[r2SCAN+rVV10] orthorhombic AlNaK2Sb2 (Ibam, No. 72): electron effective mass for density of states calculations = 1.0 m0, effective density of states in the conduction band at 300 K = 2.5e+19 cm^-3, CB1–CB2 separation = 0.95 eV, effective mass of a hole (m*_h) = 1.8 m0, m*_DOS,h = 4.5 m0, hole effective density of states (Nv) at 300 K = 2.4e+20 cm^-3
[r2SCAN+U] trigonal CrHoTeO6 (P-31c, No. 163): electron effective mass for density of states calculations = 0.86 m0, effective density of states in the conduction band at 300 K = 2e+19 cm^-3, energy separation to the next conduction band of the same spin = 0.00 eV, effective mass of a hole (m*_h) = 4.4 m0, m*_DOS,h = 5.4 m0, hole effective density of states (Nv) at 300 K = 3.2e+20 cm^-3
[r2SCAN meta-GGA] trigonal TlRuAcH6 (P3m1, No. 156): electron effective mass for density of states calculations = 3.5 m0, effective density of states in the conduction band at 300 K = 1.6e+20 cm^-3, CB1–CB2 separation = 0.53 eV, effective mass of a hole (m*_h) = 0.85 m0, m*_DOS,h = 2.5 m0, hole effective density of states (Nv) at 300 K = 9.8e+19 cm^-3
[r2SCAN+rVV10] tetragonal AuRb2Br7 (I4/mmm, No. 139): electron effective mass for density of states calculations = 1.4 m0, effective density of states in the conduction band at 300 K = 4e+19 cm^-3, CB1–CB2 separation = 0.69 eV, effective mass of a hole (m*_h) = 0.51 m0, m*_DOS,h = 4.5 m0, hole effective density of states (Nv) at 300 K = 2.4e+20 cm^-3